Computed values

Sn3SeTeS in C2 was studied in r2SCAN+SOC (remark: doubtful: the cell and its end members may not have kept one structure), where its enthalpy of mixing ΔH_mix from the Immm end members Sn3SeTe2 and Sn3SeS2 equals 17.3 meV/atom.